{"formula": "Hg4S2SeTe", "sg": "Cm", "xc": "DFT-r2SCAN", "remark": "without LO-TO splitting", "top zone-centre optical mode [1/cm]": 254}
{"formula": "Cs₂CdH₄", "sg": "I4/mmm, #139", "xc": "WC", "hole effective mass mh* harmonically averaged over directions [m_e]": 1.146, "polycrystalline shear modulus in the Voigt-Reuss-Hill approximation [GPa]": 12.02, "Young's modulus E in the Hill approximation [GPa]": 29.55, "C11 [GPa]": 37.38, "C12 [GPa]": 13.40}
{"formula": "InGaPSb", "sg": "P2₁/m, #11", "case": "on the lattice of InAlPSb", "xc": "DFT-HSE06", "electronic density of states near the Fermi level (within about 0.2 eV) [states/eV per atom]": 0.254}
{"formula": "HgPtCl6", "sg": "C2/m", "case": "+1.5% uniaxial strain along [001]", "xc": "r2SCAN+D3(BJ)", "strain energy [meV per atom]": 0.473, "σ (uniaxial, tension positive) [GPa]": 0.412}
{"formula": "CsMg₄Sb₃", "sg": "P4/mmm, #123", "xc": "DFT-PBEsol", "remark": "doubtful", "ε(0)": 15.0}
{"formula": "CoGe2", "sg": "Fm-3m", "xc": "RPA@r2SCAN", "heat of formation [eV atom⁻¹]": -0.01}
{"formula": "A15 Nb₃Rh", "case": "+1.5% biaxial strain in the (001) plane", "xc": "PET-MAD-S 1.6 (machine-learned potential)", "lowest q = 0 optical phonon frequency ν_opt (minus sign if imaginary) [1/cm]": 113.0}
{"formula": "ordered SnS₀.₄Te₀.₆", "sg": "Cm, #8", "xc": "DFT (LDA)", "volume [A^3/atom]": 27.5}